First-principles data

At the HSE06+D3 level, BiAlTe (space group R-3m) shows a calculated direct gap E_g^dir of 0.55 eV and a ρ_calc of 6.38 g/cc.

At the HSE06 level, GeH (space group P63mc) shows a calculated direct gap E_g^dir of 1.78 eV, a ρ_calc of 2.95 g/cc and a ΔE vs. competing phases of 90 meV/atom.

According to HSE06, rutile (TiO2) has a calculated direct gap E_g^dir of 3.38 eV. When it is measured, the smallest direct gap is 3.2 eV (rutile).

According to HSE06, BaPtH6 (space group R-3m) has a calculated direct gap E_g^dir of 4.17 eV.

According to r2SCAN, Li2BeSi (space group R3m) has a calculated direct gap E_g^dir of 0.87 eV.

At the HSE06 level, ScOCl (space group Pmmn) shows a calculated direct gap E_g^dir of 5.99 eV.

At the r2SCAN+rVV10 level, LaPSeS3 (space group Pnnm) shows a calculated direct gap E_g^dir of 1.99 eV.

At the HSE06 level, Na3Sc(BO3)2 (space group P-3) shows a calculated direct gap E_g^dir of 5.35 eV.

According to HSE06, Mg2(CO3)I2 (space group P321) has a calculated direct gap E_g^dir of 4.40 eV.

At the r2SCAN+rVV10 level, YSc2Se3Cl3 (space group Pmmn) shows a calculated direct gap E_g^dir of 2.06 eV.

At the HSE06+D3 level, SbAsO3 (space group Pc) shows a calculated direct gap E_g^dir of 3.39 eV, a calculated band gap including spin-orbit coupling of 3.38 eV, a ρ_calc of 5.09 g/cc and a ΔE vs. competing phases of 36 meV/atom.

According to HSE06, AgInP2Se6 (space group R3) has a calculated direct gap E_g^dir of 1.66 eV.